We ran B3LYP-D4/C-PCM with 12 explicit outer waters on [Ca(C3H2O4)(H2O)7](aq) (square antiprismatic, singlet, ligand bound by 1 carboxyl O; ligand, in any protonation state: malonate) and found that its mean length of the Ca–O bonds to the ligand's carboxyl donors is 2.404 Å, its average Ca–OH₂ bond length is 2.522 Å, its count of donated hydrogen bonds to outer-sphere water is 9 and its number of hydrogen bonds donated to the solute by outer-shell water molecules is 9.